Computed values

compound	space group	method	calculated minimum direct band gap [eV]	calculated electronic band gap E_g with SOC included [eV]
zirconium tin selenide (ZrSn2Se4)	Pbam	HSE06	1.05	0.99